crystal, space group, method, relative energy of the ZrBeSi-type form [meV per atom]
cubic CuCdP, F-43m, r²SCAN, -64
cubic ZrPtSn, F-43m, r²SCAN, 331